- Hf3RhIrCuAl3 [#174]: DFT-r2SCAN average partial charge on hafnium by Bader partitioning 1.63 e, average partial charge on rhodium by Bader partitioning -2.52 e, average partial charge on iridium by Bader partitioning -3.10 e, average partial charge on copper by Bader partitioning -2.65 e, average partial charge on aluminum by Bader partitioning 1.13 e